## ZrTi2 (P6/mmm), (21-31) surface
r2SCAN+rVV10 results
specific surface energy: 2.32 J/m²

## Li2Ni3Zn4 (P-3m1), (0001) surface, no spin
DFT (r2SCAN) results
specific surface energy: 1.22 J/m²

## Al2Te2Se (Imm2)
DFT (r2SCAN) results
crystal density: 4.21 g/cm³
energy above the lowest-energy combination of other phases: 28 meV/atom
cohesive energy: 3.54 eV/atom

## Ho2SiI2 (R-3m)
r2SCAN+rVV10 results
compression modulus: 29 GPa

## Ca3C3Cl2 (Cmcm)
DFT (r2SCAN) results
hole polaron level depth (ε_pol − E_VBM): 0.80 eV
STH binding energy: 0.27 eV

## PaMoO5 (C2/c)
DFT (r2SCAN) results
compression modulus: 196 GPa

## Ca2MnF6 (I4/mmm)
r2SCAN+U+rVV10 results
magnetic moment per atom: 0.00 Bohr magnetons per atom

## La16Ni7FeIr8O48 (P-1)
r2SCAN+U results
remark: the magnetic order is undecided
largest local moment: 3.91 μ_B
μ_0M_s: 0.02 T
spin polarization ratio at the Fermi energy (absolute value): 100 %
E(lowest non-FM order) − E(FM): -7 meV per magnetic atom

## Li4Mn3O7 (P-1)
r2SCAN+U results
E_form: -2.16 eV/atom

## Ba3(PSe4)(PO4) (P-1)
DFT (r2SCAN) results
E_form: -2.23 eV/atom

## YAl3N4 (Cm)
DFT (r2SCAN) results
mean atomic volume: 12.2 Å^3/atom

## Sr2V3O9 (Cc)
r2SCAN+U+rVV10 results
compression modulus: 95 GPa

## jacobsite (MnFe2O4), gap: HSE06, wavelength: 589, thickness: 500
r2SCAN+U results
theoretical Kane energy parameter of the lowest vertical band-to-band transition: 0.03 eV

## Y15MnGe16O56 (Cm)
DFT (r2SCAN) results
E_form: -2.79 eV/atom

## Ag2C6H3O4SBr·H2O (P2_1/c)
r2SCAN+rVV10 results
compression modulus: 28 GPa

## RbNa2CrO4 (I-42m)
r2SCAN+U results
crystal density: 3.31 g/cm³
energy above the lowest-energy combination of other phases: 6 meV/atom